{"compound": "cubic potassium hexabromostannate(IV)", "space_group": "Fm-3m", "system": "pressurized to 2 GPa", "method": "DFT-PBE", "electron effective mass [mₑ]": 0.24}
{"compound": "lanthanum scandium oxide", "space_group": "P3m1", "system": "pressurized to 16 GPa", "method": "AM05", "electron effective mass [mₑ]": 1.08}